Calculated properties

## α-quartz silica (P3$_{2}$21), (0001) slab, d$_{slab}$ = 11.0 Å
RPBE results
remark: doubtful: it includes the strain energy of another functional's geometry
surface energy: 2.1 J/m²
experiment: SiO2 (quartz, P3121): mean surface energy 0.78 J/m² (powder)

## B2 FeRh (Pm-3m)
LDA results
density of states within about 0.2 eV of the Fermi level: 1.227 states/eV per atom
mean Fermi velocity: 2.868 10⁵ m/s
spin polarisation near the Fermi level: -61.17 %
largest spin moment on one atom: 3.042 μB
experiment: ordered moment 3.2 μB (CsCl type, for Fe, ferromagnetic phase, neutron diffraction)

## rhombohedral AgLiCl$_{2}$ (R-3m), (10-10) slab, d$_{slab}$ = 4.3 Å
PBEsol results
mean distance to the nearest neighbour: 2.431 Å
distance between the film's outermost nuclei: 3.743 Å
shortest distance between two atoms: 2.276 Å

## PtCuAl4 (I422), Sn substituting for Al, 1 in 16
PBEsol results
density of states within about 0.4 eV of the Fermi level: 0.350 states/eV per atom

## tetragonal PdCu$_{3}$As$_{2}$ (P-4m2)
PW91 results
remark: doubtful: it includes the strain energy of another functional's geometry
energy of formation: 0.0 eV per atom

## zinc-blende InAs (F-43m)
PBEsol results
bulk modulus: 56 GPa
experiment: bulk modulus 59.1 GPa (300 K, average of literature values)

## monoclinic TiV$_{3}$Co$_{2}$Pd$_{2}$Si$_{4}$ (Pm)
LDA results
remark: doubtful: it includes the strain energy of another functional's geometry
energy of mixing from TiV3Co4Si4 and TiV3Pd4Si4 in the Pm structure: 8.943 meV/atom

## cubic aluminum fluoride
HSE06@PBE results
calculated widest gap near the Fermi level: 9.994 eV
calculated gap between filled and empty levels: 9.994 eV
experiment: AlF3 (R-3c): band gap 11.0 eV (approximate value)

## trigonal ordered Cd$_{0.5}$Mg$_{0.5}$S$_{0.5}$Te$_{0.5}$ (P3m1), (11-20) slab, d$_{slab}$ = 8.6 Å
PBE+D3 results
electron affinity: 3.6 eV

## w-boron nitride (P6$_{3}$mc), (11-20) slab, d$_{slab}$ = 7.7 Å
PBE results
electron affinity: 2.6 eV
experiment: BN (cubic, F-43m): electron affinity -0.3 eV

## Cd5Zn2SSe6 (R3m), Li substituting for Cd (site 5 of 5), 20% Li
PBE+D3(BJ) results
remark: doubtful: the moment doesn't fit the electron count, so bands are partly filled on this k-mesh
net spin moment of the cell: 0.511 μB
largest spin moment on one atom: 0.179 μB

## trigonal SiGe$_{5}$C$_{6}$ (P31m), (10-10) slab, d$_{slab}$ = 9.5 Å
rVV10 results
electron affinity: 4.2 eV

## norsethite BaMgC$_{2}$O$_{6}$ (R-3m), (11-20) slab, d$_{slab}$ = 5.0 Å
PBE0@PBE results
ionization potential: 8.2 eV

## monoclinic PbSnO$_{2}$ (P2$_{1}$/m)
rev-vdW-DF2 results
mean spacing of the layers: 4.986 Å

## orthorhombic CoCuAl$_{2}$ (Pmn2$_{1}$)
PW91 results
density of states within about 0.2 eV of the Fermi level: 0.467 states/eV per atom

## orthorhombic HfTiN (Cmmm), (010) slab, d$_{slab}$ = 7.5 Å
r²SCAN+rVV10 results
density of states within about 0.2 eV of the Fermi level: 0.813 states/eV per atom

## Bi$_{2}$InSbTe$_{6}$, neutral Te vacancy defect (site 5 of 6) in a sheet, 20-atom simulation cell
HSE06 results
remark: doubtful
ionization potential: 4.8 eV

## SnSb2Te4 (R-3m), sheet, 2 layers
r²SCAN+rVV10 results
electron affinity: 4.2 eV

## rhombohedral Li$_{2}$ZrWO$_{6}$ (R3), substitutional N impurity at the O site (site 1 of 2), 16.7% N doping
vdW-DF-C09 results
net spin moment of the cell: 1 μB
largest spin moment on one atom: 0.685 μB

## tetragonal LiLaBi$_{2}$ (P4/nmm)
r2SCAN results
calculated band gap: 0.0 eV

## triclinic Li$_{4}$SiO$_{4}$ (lithium orthosilicate) (P-1), neutral Li vacancy defect (site 1 of 4), 54-atom supercell, elemental reference states
PBE results
defect formation energy: 4.6 eV

## monoclinic La$_{2}$Pd$_{2}$ZnSn (Pc), neutral Pd on the Sn site, 24-atom supercell, elemental reference states
r2SCAN results
remark: doubtful: it includes the strain energy of another functional's geometry
defect formation energy: 0.0 eV

## tetragonal Mg$_{2}$AlN$_{2}$I (I-4m2), neutral N vacancy defect, 30-atom supercell, elemental reference states
PBEsol results
defect formation energy: 3.6 eV

## monoclinic PtNiAl$_{3}$ (Cm), substitutional Si impurity at the Al site (next to 6 Al, 2 Ni and 3 Pt), -0.5% (11-20) epitaxial strain, dopant fraction 1/18
r2SCAN results
density of states within about 0.4 eV of the Fermi level: 0.210 states/eV per atom